Crystal  Case  Method  Remark  Vacancy binding energy, E$_{b}$, with a neighbouring Ta vacancy (positive if attractive) [eV]
iridium in place of an tantalum atom in amorphous Ru$_{50}$Ta$_{50}$  averaged over the different sites  RPBE on r²SCAN geometries  not checked against measurements; a learned potential made the glass; only 1 site gave a value; sites were chosen for an easy hop of the host's atom  0.02